Simulation summary

ordered Ga₀.₅Al₀.₅As (P3m1, #156) was studied in GGA-PBEsol, where its electron effective mass m* equals 0.13 m₀. YAlN2 (P3m1) was studied in DFT-LDA, where its electron effective mass m* equals 0.25 m₀. Within GGA-PBEsol, CaSeO₄ (F-43m, #216) is found to have an electron effective mass m* of 0.42 m₀. BrF3 (Cmc21) (+1% biaxial strain in the (001) plane, other dimensions held) was studied in PBE+D3(BJ), where its electron effective mass m* equals 1.52 m₀.